Simulation summary

r2SCAN predicts that a single Li ↔ Zr site swap in Zr6Li6HCl18 (P1, no. 1) (charge: 0) has an antisite pair formation energy (nearby sites) of 2.26 eV.

r2SCAN gives the Al3Ru4B2 (210) surface (P4/mmm, no. 123) (top layer Ru, then Al) an electron work function of 4.27 eV.

r2SCAN predicts that a random solid solution of Ga0.25In0.75TaO4 (P2/c, no. 13) has a volume per atom of 11.7 A^3/atom.

r2SCAN predicts that the WTi (100) surface (P21/m, no. 11) (top layer Ti, then W, Ti and W) has a μ_loc (topmost Ti atoms) of 0.45 μB.

r2SCAN with HSE06 band edges gives a magnesium dopant on a dysprosium site (Mg_Dy) in Dy2OS2 (P21/c, no. 14) (Wyck. 4e, frac. coords [0.08, 0.14, 0.32]) (remark: further charges may be stable) an E_ZPL (electron capture, initial charge 0) of 3.18 eV, an E_rel (e⁻ capture at q = 0) of 0.76 eV, a ⟨ħω⟩ (e⁻ capture, initial q = 0) of 30 meV, a lower limit of the Huang-Rhys parameter for electron capture at q = 0 of 25.4, a classical barrier for nonradiative electron capture in the 0 charge state of 1.94 eV and a PL peak position for radiative electron capture by the 0 charge state of 2.43 eV.

r2SCAN gives the (001) surface of Co2Pt3 (I4/mmm) (ending in Pt over Co) an outward displacement of the outermost Pt atoms relative to the slab centre of -0.02 angstrom.

r2SCAN predicts that the double perovskite WZnBa2O6 (111) surface (top layer a half-occupied layer of Zn, then BaO3) has a calculated band gap energy at the crystal face of 3.25 eV.

r2SCAN predicts that Aurivillius-phase W2Bi2O9 (Pbcn, no. 60) has a W–O nearest-neighbor distance of 1.77 angstrom and a Bi–O nearest-neighbor distance of 2.18 angstrom.

r2SCAN with HSE06 band edges gives Ca vacancy in CaB4O7 (Pmn21) (in the growth that favours it most) a formation energy E_f of the defect with charge +2 for a Fermi level at the top of the valence band of 3.06 eV, a formation energy E_f of the defect with charge -1 for a Fermi level at the top of the valence band of 5.10 eV and a formation energy E_f of the defect with charge -2 for a Fermi level at the top of the valence band of 7.25 eV.

r2SCAN+rVV10 with HSE06 band edges gives Re on Mo's site in WMoS4 (Cmm2) (in the growth that favours it most) a formation energy with the Fermi level at midgap of 0.73 eV.

r2SCAN with HSE06 band edges predicts that F on O's site in KMgP3O9 (P-6c2) (site 12l at 0.07 0.41 0.12) has a zero-phonon energy for hole capture at a centre of charge -1 of 4.04 eV, a structural relaxation energy after a defect of charge -1 captures a hole of 1.99 eV, an average phonon energy for hole capture in charge state -1 of 62 meV, a lower limit of the Huang-Rhys parameter for hole capture at q = -1 of 32.0, a classical hole capture barrier from the configuration coordinate diagram (initial charge -1) of 0.52 eV and a vertical emission energy for radiative hole capture by the -1 state of 2.04 eV.

r2SCAN+rVV10 gives Y4P3 (R-3m, no. 166) a layer thickness between outermost atomic planes of 9.48 angstrom, a monolayer strain on release from the crystal of -0.2 %, a centre-to-centre layer separation in the crystal of 12.68 angstrom and a shortest distance between atoms in adjacent layers of 3.91 angstrom.

r2SCAN predicts that an aluminum dopant on a titanium site adjacent to a nitrogen dopant on an oxygen site (Al_Ti–N_O) in anatase (TiO2) has an ε(+4/+1) − Ev of 1.48 eV and an ε(+1/-2) − Ev of 1.57 eV.

r2SCAN with HSE06 band edges predicts that nitrogen on the indium site (N_In) in ordered In0.5Ga0.5N (Pmc21, no. 26) has an E_ZPL (electron capture, initial charge +1) of 1.00 eV, an E_rel (e⁻ capture at q = +1) of 1.55 eV, a ⟨ħω⟩ (e⁻ capture, initial q = +1) of 22 meV, a lower limit of the Huang-Rhys parameter for electron capture at q = +1 of 70.9 and a classical barrier for nonradiative electron capture in the +1 charge state of 0.05 eV.

r2SCAN with HSE06 band edges gives O vacancy in BaCaGa4O8 (Imm2) (site 4d at 0 0.33 0.08) (remark: further charges may be stable) an ε(+2/0) − Ev of 2.59 eV and an Ec − ε(+2/0) of 2.34 eV.

r2SCAN+rVV10 with HSE06 band edges predicts that a missing bromine atom (v_Br) in C21H14BrClN2 (P-1, no. 2) has a number of unpaired electrons in the 0 charge state of 1 and a number of unpaired electrons in the -1 charge state of 0.00.

r2SCAN predicts that a neutral O vacancy in WO3 (Pbcn) (site 8d at 0.22 0.49 0.01, O-rich) has a formation energy of 3.62 eV.

r2SCAN gives the (111) surface of Ca2ZnSi3 (Fmmm) (ending in 2 Si over 2 Ca) an outward displacement of the outermost Si atoms relative to the slab centre of -0.09 angstrom.

HSE06 gives the ordered Mg0.5Cd0.5Te (01-18) surface (R3m, no. 160) (top layer MgCdTe2, then MgCdTe2, from the bulk band edges) an electron affinity (EA) of 3.77 eV.

r2SCAN with HSE06 band edges predicts that a carbon interstitial (C_i) in T2-Al2MgC2 (Δμ at the growth limit of lowest defect ΔHf) has a formation energy E_f of the defect with charge +2 for a Fermi level at the top of the valence band of 2.11 eV, a formation energy E_f of the defect with charge +1 for a Fermi level at the top of the valence band of 2.82 eV, a formation energy E_f of the defect with charge 0 for a Fermi level at the top of the valence band of 3.87 eV, a formation energy E_f of the defect with charge -1 for a Fermi level at the top of the valence band of 5.45 eV and a formation energy E_f of the defect with charge -2 for a Fermi level at the top of the valence band of 7.36 eV.

r2SCAN with HSE06 band edges predicts that a titanium dopant on a niobium site (Ti_Nb) in NbGaSr2O6 (I4/m, no. 87) has a number of unpaired electrons in the +1 charge state of 0.00, a number of unpaired electrons in the 0 charge state of 1 and a number of unpaired electrons in the -1 charge state of 0.00.

r2SCAN predicts that a random solid solution of Sc0.5V0.5Ni2Sn (Fm-3m, no. 225) has an E_f of -0.35 eV atom⁻¹.

HSE06 predicts that the Zn2MgS3 (010) surface (Cmc21, no. 36) (top layer Zn2MgS3, then Zn2MgS3, from the bulk band edges) has an electron affinity (EA) of 3.09 eV.

r2SCAN with HSE06 band edges predicts that S vacancy in Ag2Al2SeS3 (C2) (site 4c at 0.25 0.27 0.7, in the growth that favours it most) has a formation energy E_f of the defect with charge +2 for a Fermi level at the top of the valence band of 0.17 eV, a formation energy E_f of the defect with charge 0 for a Fermi level at the top of the valence band of 1.96 eV, a formation energy E_f of the defect with charge -1 for a Fermi level at the top of the valence band of 4.46 eV and a formation energy E_f of the defect with charge -2 for a Fermi level at the top of the valence band of 7.52 eV.